At the SevenNet-0 (machine-learned potential) level, rhombohedral NiInSn (R3m) (remark: without LO-TO splitting) shows an ω_max(Γ) of 174 1/cm. According to DFT (PBEsol), LaRuPbSi (P21/m) has a near-Fermi-level density of states (DOS, window half-width ≈ 0.2 eV) of 0.429 states/eV per atom, a Hill shear modulus of 49.71 GPa, a Hill-averaged Young's modulus of 127.9 GPa, a Poisson's ratio (Hill) of 0.286, a longitudinal sound velocity vl (polycrystalline) of 4.290 km s⁻¹ and a transverse sound velocity vt of the polycrystalline aggregate of 2.348 km s⁻¹.